Nb₃S₄ in P3̄m1, #164 by DFT-LDA (remark: doubtful: it includes the strain energy of another functional's geometry) → formation enthalpy -1.33 eV per atom
Sc₂Co₃Ge in P6₃/mmc, #194 by DFT (PBEsol) → formation enthalpy -0.57 eV per atom
Au₃In₃Sn in R3̄, #148 by PET-OMat-S (machine-learned potential) → formation enthalpy -0.17 eV per atom
ZrNb₂N in P4/nmm, #129 by MACE-MPA-0 (machine-learned potential) → formation enthalpy -0.85 eV per atom
CoTeS in P3m1 by rVV10 → formation enthalpy -0.27 eV per atom
Zn2Sn2P2BiSb in P1 by DFT (r2SCAN) → formation enthalpy -0.13 eV per atom
Co₅GaB₂ in Immm, #71 by hybrid DFT (HSE06) (remark: doubtful: it relaxed to a cell whose proportions differ from the given one's by over 8%) → formation enthalpy -0.16 eV per atom
HfTa₄C₄ in I4/m, #87 by SG4 → formation enthalpy -0.74 eV per atom
ZrGa₂Al₃ in C2/c, #15 by DFT (PBEsol) → formation enthalpy -0.31 eV per atom
BaAg2SiSe4 in I-42m by hybrid DFT (HSE06) → formation enthalpy -0.93 eV per atom
ordered Fe₂Se₀.₅S₂.₅ in C2, #5 by hybrid DFT (HSE06) (remark: doubtful: it includes the strain energy of another functional's geometry) → formation enthalpy -0.07 eV per atom
zirconium silicate (ZrSiO₄) in Pmn2₁, #31 by SevenNet-0 (machine-learned potential) → formation enthalpy -2.73 eV per atom [measured: ZrSiO4 (zircon, I41/amd): formation enthalpy -2034.2 kJ/mol, or -3.5138 eV/atom (298 K)]
YSc2Hf3N6 in C2/m by DFT (PBEsol) → formation enthalpy -2.06 eV per atom
VFe₂Pd₆ in Fmmm, #69 by DFT (PBEsol) (remark: doubtful) → formation enthalpy -0.18 eV per atom
strontium metavanadate (SrV₂O₆) in C2/c, #15 by vdW-DF2 (remark: doubtful: it includes the strain energy of another functional's geometry) → formation enthalpy -2.95 eV per atom
Al2O3 in P21/c by rVV10 (remark: doubtful: it includes the strain energy of another functional's geometry) → formation enthalpy -3.16 eV per atom [measured: Al2O3 (α, R-3c): formation enthalpy -1675.7 kJ/mol]
MgYPt₄Al₂ in R3̄m, #166 by BEEF-vdW (remark: doubtful: it includes the strain energy of another functional's geometry) → formation enthalpy -0.98 eV per atom
Nb₂W₄PtAl in Pm, #6 by DFT (r2SCAN) → formation enthalpy -0.13 eV per atom
Rb3KNa2Li2Te4 in Fmm2 by SCAN (remark: doubtful: it includes the strain energy of another functional's geometry) → formation enthalpy -1.18 eV per atom
Mg₂RhSi in P6₃/mmc, #194 by SCAN+rVV10 (remark: doubtful: it includes the strain energy of another functional's geometry) → formation enthalpy -0.63 eV per atom
Hf₄CuZn₃ in P4/mmm, #123 by r²SCAN+D3(BJ) → formation enthalpy -0.19 eV per atom
CdMg₃Zn₂Te₆ in Cm, #8 by DFT (r2SCAN) → formation enthalpy -0.80 eV per atom
Sc₂Co₃Al in P6₃/mmc, #194 by r²SCAN-L (remark: doubtful: it includes the strain energy of another functional's geometry) → formation enthalpy -0.41 eV per atom
ordered CaAgTeI₀.₂₅Cl₀.₇₅ in Cm, #8 by rev-vdW-DF2 → formation enthalpy -1.31 eV per atom
Y₄Sb₃Bi in Pm3̄m, #221 by DFT (PBEsol) → formation enthalpy -1.15 eV per atom
MnCo2Se6 in C2/m, sheet, 1 layer by MS-B86bl (remark: doubtful: it includes the strain energy of another functional's geometry) → formation enthalpy -0.35 eV per atom
ordered LaCuAl₁.₅Ga₁.₅ in C2, #5 by WC (remark: doubtful: it includes the strain energy of another functional's geometry) → formation enthalpy -0.56 eV per atom
Sc3RuGa2Al3 in P-62m by hybrid DFT (HSE06) → formation enthalpy -0.76 eV per atom
Pd₈AuSn₂ in C2/m, #12 by r²SCAN+rVV10 → formation enthalpy -0.37 eV per atom
Zr₂TaSnSe₈ in Pm, #6, isolated sheet, 1 ML by rev-vdW-DF2 (remark: doubtful: it includes the strain energy of another functional's geometry) → formation enthalpy -0.84 eV per atom
Cs₂Rb₂RhO₄ in Cm, #8 by hybrid DFT (HSE06) → formation enthalpy -1.13 eV per atom
ZrSe in Cmcm by optB86b-vdW → formation enthalpy -1.37 eV per atom